ordered Zr$_{0.75}$Ti$_{0.25}$As (10$\bar{1}$0) surface (space group P3m1, trigonal); the study of adsorption in HSE06 (starting from r2SCAN's structures) (remark: on one of two sides that nearly tie); ΔE_H* (HSE06) -0.82 eV; HSE06 adsorption energy of OH -1.888 eV; HSE06 adsorption energy of H relative to that of OH 1.07 eV
dihafnium nitride (Hf$_2$N) (space group P4$_2$/mnm, tetragonal), (111) facet; the study of adsorption in HSE06 (starting from r2SCAN's structures); ΔE_H* (HSE06) -1.31 eV